Simulation summary

SnSb₁₁ (P3m1), Bi atom occupying a Sn lattice site (Bi_Sn), site fraction 1/4 by r2SCAN+SOC (remark: doubtful: it includes the strain energy of another functional's geometry) → ΔE_sub -0.03 eV
Y₄Pd₃Cu (Pmm2), neutral Y vacancy (V_Y) (next to 2 Cu and 5 Pd), vs. pure elements, 32 atoms/cell by DFT-LDA (remark: doubtful: it includes the strain energy of another functional's geometry) → energy of formation 3.80 eV
Mg₂CrCo₃S₈ (R-3m), Sn atom occupying a Co lattice site (Sn_Co), site fraction 1/6 by DFT (r2SCAN) (remark: not the ground state) → ΔE_sub 0.29 eV
FeCu8 (I4/mmm), (100) surface, 7.6 Å film by DFT (PBEsol) (remark: not the ground state) → magnetic moment per atom 0.31 μB per atom